Task: estimate the ωB97X-D3(BJ) result for gaseous NbHEt4⁻ (doublet, anion of: tetraethylhydridoniobium).
Answer: distance from the niobium centre to a ligand hydrogen atom 1.796 Å, shortest centre–ligand Nb–C bond distance 2.179 Å, largest Nb–C separation between centre and ligand 2.231 Å, narrowest C–Nb–C angle 95 deg, largest C–Nb–C bond angle 148 deg and minimum bond angle θ(C–Nb–H) 74 deg